First-principles data

Au6InSn in Cmmm, +2.25% shear strain between [100] and [010] / r2SCAN (remark: doubtful: two programs disagree under PBEsol) / optical constant n at 193 nm 1.192
tetragonal Sn3C2 in I-4m2, tetragonal / HSE06 / theoretical E_g 0.00 eV